First-principles data

Q: What does transition-state theory on r2SCAN+rVV10 give for the reaction O-H* + HfCl4 → O-HfCl3* + HCl (first ligand exchange) on dried amorphous SiO2, with strained, exposed Si and 1.4 free OH per nm² (1.45 nm² surface cell) (remark: this method missed its lab check on barriers; a higher saddle may lie on the way; a lower path may exist; one patch of a glass that a learned potential made)?
A: The common logarithm of the barrier-crossing frequency per free site, in s⁻¹, from the gas at 1 Torr and 300 °C is 4.0, the common logarithm of the barrier-crossing frequency per free site, in s⁻¹, from the gas at 1 Torr and 400 °C is 3.6, the log k (base 10, s⁻¹) referenced to the adsorbed state, T = 100 °C is 2.3, the log k (base 10, s⁻¹) referenced to the adsorbed state, T = 200 °C is 4.5, the log k (base 10, s⁻¹) referenced to the adsorbed state, T = 300 °C is 5.9 and the log k (base 10, s⁻¹) referenced to the adsorbed state, T = 400 °C is 6.9.

Task: estimate the transition-state theory on r2SCAN+rVV10 result for the reaction Si-H* + Si2Cl6 → Si-Cl* + SiH(SiCl3)Cl2 (ligand's swap with surface hydrogen; SiCl3 = trichlorosilyl) on H-saturated Si(100)-2×1 (two H per dimer, one on each Si) (1.18 nm² supercell) (remark: not checked against measurements).
Answer: common logarithm of the reaction rate in s⁻¹ per open site under 1 Torr of reactant gas at 100 °C -14.4, common logarithm of the reaction rate in s⁻¹ per open site under 1 Torr of reactant gas at 200 °C -11.3, common logarithm of the reaction rate in s⁻¹ per open site under 1 Torr of reactant gas at 300 °C -9.2, common logarithm of the reaction rate in s⁻¹ per open site under 1 Torr of reactant gas at 400 °C -7.7, decadic logarithm of the unimolecular rate constant (s⁻¹) for reaction of the adsorbed complex at 100 °C -7.7 and decadic logarithm of the unimolecular rate constant (s⁻¹) for reaction of the adsorbed complex at 200 °C -3.4

Q: What does transition-state theory on RPBE//r2SCAN+rVV10 give for the reaction SiH4(g) + Cl* → SiH3* + HCl(g) (exchange with a surface group; the two bonds swap partners) at a surface Ge atom on Cl-covered Ge(111) (1.25 nm² cell) (remark: not checked against measurements)?
A: The common logarithm of the barrier-crossing frequency per free site, in s⁻¹, from the gas at 1 Torr and 300 °C is -25.6, the common logarithm of the barrier-crossing frequency per free site, in s⁻¹, from the gas at 1 Torr and 400 °C is -21.3 and the common logarithm of the barrier-crossing frequency per free site, in s⁻¹, from the gas at 1 Torr and 500 °C is -18.2.

Task: estimate the transition-state theory on r2SCAN+rVV10 result for the etch step (*Ge)2(*SiH)GeH + H2O(g) → (*Ge)2(*SiH)Ge(OH) + H2(g) (H2O replacing H) on Si$_{0.5}$Ge$_{0.5}$(100)-2×1 capped with one H per dimer atom (1.22 nm² surface cell) (remark: this method missed its lab check on barriers; one random arrangement of the alloy).
Answer: log10 of the gas-surface reaction rate per open site in s⁻¹ at 1 Torr and 25 °C, gas phase as the initial state -20.9, log10 of the gas-surface reaction rate per open site in s⁻¹ at 1 Torr and 250 °C, gas phase as the initial state -10.9, log10 of the gas-surface reaction rate per open site in s⁻¹ at 1 Torr and 600 °C, gas phase as the initial state -5.4, common logarithm of the elementary-step rate constant in s⁻¹ at 25 °C, referenced to the adsorbed state -15.4 and common logarithm of the elementary-step rate constant in s⁻¹ at 250 °C, referenced to the adsorbed state -4.0